First-principles data

When the N–vacancy complex (N_O–V_Al) in rhombohedral perovskite LaAlO₃ is calculated with HSE06 hybrid DFT (remark: N_O–v_Al(+5) may not be converged; shallow levels aren't counted), the maximum stable charge is 5 e. When CsOsRhP₂ (space group No. 119) is calculated with r2SCAN meta-GGA, the magnitude of e²qQ/h at the Os site is 364 MHz and the maximum osmium nuclear quadrupole resonance (NQR) frequency is 182 MHz. When a neutral Sn monovacancy (V_Sn) in Sr₃Al₂Sn₂ (space group No. 71) (Sn-rich regime) is calculated with r2SCAN meta-GGA (remark: ends as Al on Sn's site, 4.7 Å from a vacancy of Al), the energy of formation is 2.53 eV. When TiFePtZn (space group No. 216) is calculated with r2SCAN meta-GGA, the nearest-neighbour bond length d(Pt–Zn) is 2.63 Å.